Calculated properties

Crystal	Space group	Functional	Volume [Å³/atom]
SrPd₂SiAs	I4mm	r2SCAN+rVV10	18.8